With DFT-r2SCAN, we obtain for AlBNP in P3m1 an atomic volume of 11.5 Å³/atom.